a-Ga$_2$O$_3$, O atom (bonded to 4 Ga at 1.86 to 2.34 Å), pristine, quenched model 5 by HSE06 on r²SCAN geometries (remark: such values missed their lab check; a learned potential made the glass) -> quadrupole coupling C_Q of ¹⁷O -2.69 MHz
SiO$_2$/Si(001) structure after nitridation, O atom (bonded to 2 Si at 1.59 to 1.60 Å with an angle of 168°; 4.0 Å from the defect's centre; 2.9 Å into the amorphous SiO2 from the interface) at a Si dangling bond (backed by three Si, a model of the Pb1 centre) with added F (charge 0; at the interface) in a stack by HSE06 ΔSCF (remark: atoms' shifts narrowly missed their lab check; one small model of the interface) -> core-level O 1s binding-energy shift (relative to the same atom without the defect) -0.08 eV
Al2O3 on Ga-terminated GaSb(001), O atom (bonded to 2 Al at 1.69 Å with an angle of 123°; 2.5 Å into the amorphous Al2O3 from the interface) in a stack by HSE06 (remark: one small model of the interface) -> intrinsic-atomic-orbital (IAO) charge of O (ground state) -0.96 e
amorphous In-Zn-O with In:Zn = 1:3, O atom (bonded to 1 In and 4 Zn; 3.29 Å from the defect) at an O vacancy (charge +2; the missing O was bonded to 4 Zn; nearest metals Zn at 1.8 Å, Zn at 1.9 Å, Zn at 2.0 Å, Zn at 2.1 Å and Zn at 3.0 Å) by r2SCAN (remark: such values missed their lab check; a learned potential made the glass) -> quadrupole coupling C_Q of ¹⁷O 1.77 MHz, field-gradient asymmetry η 0.32
Ru(0001), with a full layer of H in fcc hollows, surface Ru atom (bonded to 2 H and 9 Ru, and to Si of the adsorbate; level with the adsorbate-free surface's top heavy atom; one of 2 alike) beside intact adsorbed SiH2, coverage 0.99 per nm² by RPBE ΔSCF on r²SCAN+rVV10 geometries (remark: its lab check passed, but had no case like this; a bond of the surface opens) -> core-level Ru 3d5/2 binding energy (from the Fermi level, calibrated to one measured line) 279.81 eV, core-level Ru 3d5/2 binding-energy shift (relative to the substrate's own line) -0.19 eV
adsorbed NH$_2$ on Ir(111) with preadsorbed PF$_3$ at 2.9 per nm², periodic surface cell of 1.03 square nanometres by RPBE//rev-vdW-DF2 (remark: the same calculation in rev-vdW-DF2 missed its lab check on clean surfaces) -> formation energy (against NH3(g) and H2(g)) 0.17 eV, change in adsorption energy from the clean surface (positive if weaker) 0.09 eV
HfO$_2$ (Pca2$_1$), N$_{\mathrm{O}}$-Ti$_{\mathrm{Hf}}$, q = +3, 3-coordinate O site, point group C1 by RPBE at r²SCAN's lattice (remark: the structure may be metastable in r2SCAN) -> mean distance from N to 2 O neighbours (for the defect's N) 1.456 Å
NH$_3$* → NH$_2$* + H* on EtCp-precovered Mo(110) (2.3 EtCp/nm²), periodic surface cell of 1.75 square nanometres by harmonic transition-state theory on RPBE//rev-vdW-DF2 (remark: the reactant is unbound in this method, so this means little) -> log10 of the forward rate constant in s⁻¹ (200 °C) 8.3, log10 of the forward rate constant in s⁻¹ (300 °C) 9.1, log10 of the forward rate constant in s⁻¹ (400 °C) 9.7
diamond (C), Al$_{\mathrm{C}}$-V$_{\mathrm{C}}$, charge 0, spin 1/2, about Cs symmetry, nucleus: C with 3 C at 1.51 to 1.52 Å and 1 Al at 2.06 Å, 2.73 Å from the atom with the most spin, mean of 2 alike by r²SCAN on HSE06 geometries -> net spin on the atom (in its Voronoi cell) 0.108 electrons
amorphous In-Zn-O with In:Zn = 1:5, Zn atom (bonded to 4 O; 2.57 Å from the defect) at interstitial H (charge -1; as a hydroxyl; nearest metals Zn at 2.4 Å, Zn at 2.4 Å, Zn at 2.5 Å, Zn at 2.6 Å and Zn at 2.6 Å) by LAK on r²SCAN geometries (remark: such values missed their lab check; a learned potential made the glass; it may ionize in a larger cell; metals trap two of the electrons, and in HSE06 such forms are almost never as stable as charge +1; includes a lasting rearrangement of the glass) -> quadrupole coupling C_Q of ⁶⁷Zn 21.0 MHz
c-Si, Au$_{\mathrm{Si}}$-O$_{\mathrm{i}}$, overall spin moment 0 μB when the defect charge is +1, 1 μB when it is 0 by r2SCAN (remark: such values missed their lab check) -> emission width at 0 K (electron capture at charge +1) 0.09 eV
one Mo atom adsorbed on the Au(111) slab with an applied equibiaxial tensile strain of 1.5% by RPBE (remark: the same calculation in r2SCAN+rVV10 missed its lab check on metal adatoms) -> adsorption energy from the free atom (negative if bound) -2.111 eV
Al substitution for Si at the (114)[1$\bar{1}$0] symmetric tilt GB in C11b-type WSi$_2$, Si substitutional site, 3.1 Å off the boundary plane, 1 solute/0.82 nm² by r2SCAN (remark: not checked against measurements) -> segregation energy from a substitutional site in bulk WSi2 (negative if bound) 0.05 eV
α-quartz SiO2 (P3221), interstitial B, net spin 0 μB at charge +1 and 1 μB at charge 0, in a metastable form at charge 0 by DD-r²SCAN (remark: one charge is never the lowest (negative U); such values missed their lab check) -> relaxation energy (charge +1, from the geometry of charge 0) 1.89 eV, Huang Rhys factor (charge +1, from the geometry of charge 0) 73, effective phonon energy (charge +1, along the +1/0 configuration coordinate) 22 meV, effective phonon energy (charge 0, along the +1/0 configuration coordinate) 23 meV, emission width at 0 K (hole capture at charge 0) 0.63 eV
reaction Mo(CO)₆(g) + 2 SiH₃N(CH₃)₂(g) → MoSi₂(s) + 2 CH₃NCH₂(g) + 6 CO(g) + 4 H₂(g) by optB88-vdW//rev-vdW-DF2 (remark: this method missed its lab check, putting depositions too far uphill) -> electronic reaction energy 6.63 eV, reaction free energy with each gas at 1 bar (200 °C) 0.19 eV, reaction free energy with each gas at 1 bar (300 °C) -0.99 eV, reaction free energy with each gas at 1 bar (400 °C) -2.16 eV
sinoite (Si$_2$N$_2$O), Al$_{\mathrm{Si}}$-O$_{\mathrm{N}}$, lowest-energy structure taken separately for each charge by HSEsol (remark: the supercell may bias an open shell's anisotropy; not checked against measurements) -> slope of the formation energy with tensile biaxial strain in the (001) plane (charge +1, Fermi level at the valence band top) -7 meV/%, slope of the formation energy with tensile strain under uniaxial stress along [100] (charge +1, Fermi level at the valence band top) -20 meV/%
SiC (10$\bar{1}$0) surface (P6$_3$mc), wurtzite-type slab 18.6 Å thick, 1×1 in-plane cell, positions relaxed, sliced where the plane spacing is 1.77 Å, top and bottom each ending in Si and C, values for C 0.76 Å under the highest surface atom by r2SCAN -> outward displacement from the bulk site 0.04 Å, lateral displacement from the bulk site 0.07 Å, Bader charge -2.75 e, shortest C-Si distance 1.835 Å
oxygen vacancy with incorporated hydrogen near the interface of amorphous HfO$_2$ on amorphous SiO$_2$, model 2, at a depth of 0.3 Å in amorphous HfO$_2$ from interface 1 by r2SCAN (remark: one site in one model; a lower structure may be missing; not checked against measurements) -> binding energy (positive if bound) relative to a free H atom (Fermi level at mid-gap of amorphous HfO2) 2.79 eV
amorphous phase of In-Ga-Zn-O with 2:2:1 cation stoichiometry, metal atom (of those within 4 Å) whose 1s level changes most at interstitial H (charge +1) by LAK ΔSCF on r²SCAN geometries (remark: not checked against measurements; a learned potential made the glass; without the cell's charged background, about 0.2 eV higher per unit of positive charge; some sites include a lasting rearrangement of the glass) -> core-level Zn 2p binding-energy shift (relative to its element's mean in the defect-free film, highest of 11 sites where that is Zn) 0.74 eV
C-type Y$_2$O$_3$, Zr$_{\mathrm{Y}}$-O$_{\mathrm{i}}$, charge 0, spin 1/2, on the Y site with 6 O at a mean 2.28 Å, about C1 symmetry, nucleus: Y with 7 O at 2.24 to 2.48 Å, 2.3 Å from the atom with the most spin by r²SCAN on HSE06 geometries (remark: this charge is never the stable one) -> net spin on the atom (in its Voronoi cell) -0.005 electrons
amorphous In-Ga-Zn oxide (In:Ga:Zn = 1:4:1), In atom (bonded to 6 O; 3.96 Å from the defect) at an O vacancy (charge 0; the missing O was bonded to 2 Ga; nearest metals Ga at 1.7 Å, Ga at 1.7 Å, Zn at 2.7 Å, Ga at 2.9 Å and Zn at 3.1 Å) by LAK on r²SCAN geometries (remark: such values missed their lab check, which had only other elements; a learned potential made the glass) -> quadrupole coupling C_Q of ¹¹⁵In 254 MHz
an extra Sc atom in porous organosilicate glass (SiCOH) with two methyl groups to three Si, charge +2, Fermi level at mid-gap, mean over cells' lowest sites by PBEsol on r²SCAN geometries (remark: not checked against measurements; the glass is a bond-switching model) -> solution energy (against bulk Sc) 1.19 eV, solution energy (against a free Sc atom) -3.34 eV
CrF$_3$(01$\bar{1}$2) at its fivefold site, reaction CrCl* + F* + HCl(g) → CrCl2* + HF(g) at a top Cr atom (originally bonded to 5 F), in-plane supercell area: 1.27 nm2 by ωB97M-V//r²SCAN+rVV10 (remark: not checked against measurements; a state may be metastable) -> reaction energy of the ligand's uptake 0.23 eV
Al$_2$O$_3$/Al$_{0.25}$Ga$_{0.75}$N(0001) stack, added O atom (bonded to 1 H at 0.96 Å, 1 Ga at 1.84 Å and 1 Al at 1.96 Å; 0.7 Å into the amorphous Al2O3 from the interface at the Ga face (0001) of Al0.25Ga0.75N) at a Ga dangling bond (backed by three N) with added OH (charge 0; 0.3 Å into the amorphous Al2O3 from the interface at the Ga face (0001) of Al0.25Ga0.75N) in a stack by HSE06 ΔSCF (remark: atoms' shifts narrowly missed their lab check; one small model of the interface; the glass has partly ordered) -> core-level O 1s binding-energy shift (relative to the mean line inside the amorphous Al2O3 without the defect) 1.07 eV
InMe3 adsorbed on hydroxylated monoclinic ZrO2(-111), with 2.3 terminal OH, 2.3 bridging OH and 2.3 H2O per nm², coverage 0.75 per nm², intact by r²SCAN+rVV10 (remark: a bond of the surface opens) -> deformation energy of the surface 0.46 eV, deformation energy of the adsorbate 0.21 eV, interaction energy of the deformed adsorbate and surface -1.80 eV, nonlocal dispersion term of the adsorption energy -0.50 eV
hexagonal La2O3 (P-3m1), Cu on La's site, net spin 0 μB at charge 0 and 1 μB at charge -1 by HSE06 (remark: it has rearranged away from the named sites; such values missed their lab check) -> emission width at 0 K (electron capture at charge 0) 0.56 eV
amorphous phase of In-Ga-Zn-O with 3:1:1 cation stoichiometry, O atom (bonded to 2 In, 1 Ga and 1 Zn; 3.99 Å from the defect) at an O vacancy with one H 3.9 Å away (charge +1; as H on metal; the missing O was bonded to 1 In and 3 Zn; the metals nearest to the vacant site are Zn at 2.0 Å, Zn at 2.1 Å, Zn at 2.4 Å, In at 2.5 Å and In at 3.0 Å) by r2SCAN (remark: not checked against measurements; a learned potential made the glass; without the cell's charged background, about 0.2 eV higher per unit of positive charge; with the core hole its sign may differ) -> initial-state O 1s binding-energy shift (relative to its element's mean in the defect-free film) 0.68 eV, initial-state O 1s binding-energy shift (relative to the same atom without the defect) 0.50 eV
oxygen vacancy in amorphous indium–gallium–zinc oxide (In:Ga:Zn atomic ratio 4:1:1), S5 (174-atom structural model) by DD-PBE0 (remark: a learned potential made the glass; not checked against measurements; a lower path may be missing) -> long-range migration barrier from the deepest site (charge +2) 1.47 eV
H/Al$_3$Ti(110) (adatom, Al-terminated surface, preadsorbed CH$_3$ at 8.6 nm⁻²), periodic surface cell of 1.4 square nanometres by RPBE//rev-vdW-DF2 (remark: the same calculation in rev-vdW-DF2 missed its lab check on clean surfaces; the surface itself rearranges; the layer rearranges into a lower form than its reference; the layer is metastable) -> formation energy (against H2(g)) -0.10 eV, change in adsorption energy from the clean surface (positive if weaker) -0.11 eV
cyclo[CH$_2$CH$_2$CH$_2$CH$_2$CHCH]* + * → cyclo[CH$_2$CH$_2$CH$_2$CHCHCH]* + H* on RuAl(110) (Al/Ru-terminated) by RPBE//rev-vdW-DF2 (remark: not checked against measurements) -> reaction energy (each species adsorbed separately) -0.23 eV
polar orthorhombic (Pca21) Hf0.5Zr0.5O2 with Ce on 6.25% of the cation sites, clamped to the polar phase's (001) plane at +3% biaxial strain, in its own lowest orientation, one quasi-random Hf15Zr15Ce2O64 cell by r²SCAN+rVV10 -> volume per cation site 35.24 Å³, mean in-plane stress (positive if tensile) 8.8 GPa
amorphous InGaZnO4 with 6.9 OH per nm², band of the bend of OH bonded to Ga and W (the 3rd highest in wavenumber of 3 such; one mode per cell) at the reacting site after the step O-WF5* + H2O → O-WF4(OH)* + HF (earlier: WF6 binds at O-H and loses F as HF), 1.2 nm² cell by r²SCAN+rVV10 (remark: one small patch, and a learned potential made the glass; the product may have lower forms) -> share of the named motion in the band 66 %